Simulation summary

triclinic C13H10CdFNO5 [P-1, No. 2] / r²SCAN+rVV10 / avg. Bader vol. (N): 13.1 Å^3 / avg. Bader vol. (H): 5.4 Å^3 / avg. Bader vol. (Cd): 15.1 Å^3 / avg. Bader vol. (C): 9.3 Å^3 / avg. Bader vol. (O): 16.2 Å^3 / avg. Bader vol. (F): 16.1 Å^3
monoclinic Ca3Ru2Ge4 [C2/m, No. 12] / DFT-r2SCAN / avg. Bader vol. (Ca): 13.9 Å^3 / avg. Bader vol. (Ru): 22.6 Å^3 / avg. Bader vol. (Ge): 24.8 Å^3
orthorhombic CoNiSi [Pnma, No. 62] / DFT-r2SCAN / avg. Bader vol. (Co): 10.9 Å^3 / avg. Bader vol. (Ni): 10.5 Å^3 / avg. Bader vol. (Si): 10.1 Å^3
tetragonal CoPt5P [P4/mmm, No. 123] / DFT-r2SCAN / avg. Bader vol. (Co): 10.0 Å^3 / avg. Bader vol. (Pt): 16.7 Å^3 / avg. Bader vol. (P): 10.7 Å^3